DFT results

At the PBEsol+SOC level, BaIn₂SnZn in No. 107 shows a plasma energy of 3.3 eV, a root mean square Fermi speed of 0.73 ×10⁶ m/s, a coupling weighted logarithmic mean phonon energy of 8.8 meV, a coupling weighted root mean square phonon energy of 11 meV, a lambda times mean square phonon energy of 34 meV² and a phonon energy below which half of lambda lies of 8.9 meV. According to r2SCAN+U, Ba₂Cr₃O₇Y in No. 47 (at 300 K) has a frequency below which heat is carried (50%) of 74 cm-1 and a frequency below which heat is carried (90%) of 334 cm-1.